Calculated properties

Calculations on cubic spinel ZnGa₂O₄ with GGA-PBEsol yield a volume of 10.4 Å³/atom.